Within HISS, an In vacancy with added 3 H near the interface of amorphous HfO2 on amorphous In2O3 (3.0 Å into the amorphous In2O3 from interface 1) (remark: one site in one model; a metastable level in HSE06; the glass itself may hold the carrier; the same calculation in HSE06 missed its lab check) is found to have a thermodynamic charge-state transition energy (+2/+1) measured from the valence band top of amorphous In₂O₃ of 2.58 eV.